First-principles data

HSE06-D3(BJ)//r²SCAN+rVV10 with a ωB97M-V cluster correction run on hydroxylated α-cristobalite SiO₂(101) (single silanols, 4.9 OH/nm²), reaction O-H* + Al(NMe2)3 → O-Al(NMe2)2* + HNMe2 (first ligand exchange), cell area 1.63 nm² (remark: r2SCAN+rVV10 missed its lab check on barriers; no saddle was found; the barrier from the intact adsorbed state is unknown; the path ends above the lowest product, and the step's own rise may be far lower) finished: overall barrier (largest rise from any state to a later one, desorption included) = 1.81 eV
r²SCAN+rVV10 on rescaled rev-vdW-DF2 geometries run on inward O diffusion at Ru(101̄1), initial state: most stable subsurface site down to 2.15 Å, final state: most stable site 2.15–4.3 Å deep, moving atom: the most weakly adsorbed of 3 O per cell (4.5 nm⁻²), others remain adsorbed (remark: not checked against measurements) finished: overall barrier (without zero-point energy) = 2.78 eV
rev-vdW-DF2//r²SCAN+rVV10 run on GaF₃(011̄2) with an extra GaF₃ formula unit, ligand transfer F* + Si(CH3)4 → CH3* + SiF(CH3)3, which hands CH3 to the added Ga atom (originally bonded to 6 F), 2.01 nm² supercell (remark: r2SCAN+rVV10 missed its lab check on barriers; a higher saddle may lie on the way; a surface atom is also pulled from its site; the barrier may be largely the molecule's release from another site; the product has a lower form; the saddle covers only part of the step; the saddle may be that of another motion) finished: overall barrier (largest rise from any state to a later one, desorption included) = 1.20 eV
HSE06-D3(BJ)//r²SCAN+rVV10 run on silicon (100)-(2×1) surface, dimer dangling bonds each saturated by one H, reaction Si-H* + NiCp2 → Si-Ni(C5H5)* + CpH (ligand exchange on a hydrogen-ended surface), 1.18 nm² supercell (remark: not checked against measurements; a spin crossing wasn't calculated; includes a rearrangement after desorption; its electronic state is in doubt) finished: overall barrier (largest rise from any state to a later one, desorption included) = 1.20 eV